| crystal | case | theory | remark | segregation energy from an interstitial site in bulk WSi2 (negative if bound) (most stable site) [eV] |
|---|---|---|---|---|
| interstitial F at the tetragonal WSi₂(110)/N-terminated TiN(111) interface | Γ = 1/0.71 atoms/nm², 4:9 interface supercell, twisted by 0.2°, TiN lattice strained 1.2% and 0.4% | GGA-PBEsol | not checked against measurements; an idealized interface, with no sites tried inside the TiN | -5.76 |
| interstitially dissolved B at the (114)[1-10] symmetric tilt boundary in C11b WSi₂ | solute coverage of one atom per 0.82 nm² | r²SCAN | not checked against measurements | -2.25 |